Simulation summary

| Crystal | Space group | Method | net magnetization [μB/atom] |
|---|---|---|---|
| Ce₈B₄C₅N₃ | No. 8 | r²SCAN+rVV10 | 0.00 |